aluminum at the symmetric [-111] tilt boundary Σ7 (321) of fcc rhodium, substituting for Rh, 3.7 solute atoms per nm² / r2SCAN (remark: the solute changed the boundary's structure) / d$_{min}$(Al-Rh) 2.38 Å / Bader-analysis charge state of the aluminum solute (negative = electrons gained) 2.12 e / Δδ$_n$ (normal expansion, relative to clean GB) -0.03 Å